Simulation summary

Crystal  Space group  System  Theory  Computed largest energy gap near the Fermi level [eV]  Computed E_LUMO − E_HOMO [eV]
tetragonal silicon disulfide  I-42d, tetragonal  neutral vacant S site, 24 atoms per supercell  HSE06@PBE  3.780  3.780